First-principles data

| Compound | Symmetry | System | Functional | Remark | c-axis resistivity–mean free path product [10⁻¹⁶ Ω m²] |
|---|---|---|---|---|---|
| InCu3O2 | R-3m | at 5 GPa | GGA-PBEsol | - | 96.75 |
| TaHf2N2 | R3m, No. 160 | - | GGA-PBEsol | - | 19.44 |
| SnAgAu | P4/nmm, No. 129 | - | GGA-PBEsol | - | 12.32 |
| Rh2BaSb | R-3m, No. 166 | - | GGA-PBEsol | doubtful | 59.19 |
| CuRuZrSc | P4mm, No. 99 | - | r2SCAN+rVV10 | - | 9.224 |
| YZnSi | I41md | on the lattice of LaZnSi | r2SCAN meta-GGA | - | 19.45 |
| Si2Al3 | R-3m, No. 166 | using the Ga2Al3 cell parameters | GGA-PBEsol | - | 5.412 |
| WNbMoAl | P4mm | on the lattice of TiNbMoAl | GGA-PBEsol | - | 10.88 |